Computed values

CCSD(T) with measured sublimation enthalpies run on reaction 1/2 [RhCl3]2(g) + 3 SiH2Cl2(g) → Rh(s) + 3 SiHCl3(g) + 3/2 H2(g) finished: reaction enthalpy ΔH at T = 298 K = -4.97 eV